Calculated properties

## gaseous BMe2(acac)⁻, doublet, anion of: (acetylacetonato)dimethylborane
ωB97X-D3(BJ) results
O–B–O angle: 109 deg